Crystal	Symmetry	System	Theory	Mean atomic volume [Å³ per atom]
SrMg2Au	Cmcm	-	MACE-MPA-0 (machine-learned potential)	26.7
Cu2ZnSiSSe3	Cm	(001) in-plane biaxial strain of +1.6%	WC	20.2
SiB	R3m	-	hybrid DFT (HSE06)	10.2
Rb2Mg2PSb	P4mm	-	AM05	30.5
BaTiTa2O8	P-3m1	-	DFT (r2SCAN)	17.0
Ti2CO	P-3m1	-	DFT (PBEsol)	9.7
LiRuBr4	I-4	-	r2SCAN0	32.2
Ba3Sc2Cu2O5S2	I4/mmm	uniaxial [001] strain of -2.25%	DFT (PBEsol)	15.9